We ran PBEsol on the (001) surface of ZrRuP (Pnma) (10.9 Å film) and found that its vacuum work function is 3.51 eV.
We ran PBE on Ti2CN (10-10) (R-3m, No. 166) (film thickness 4.3 Å) and found that its vacuum work function is 3.98 eV.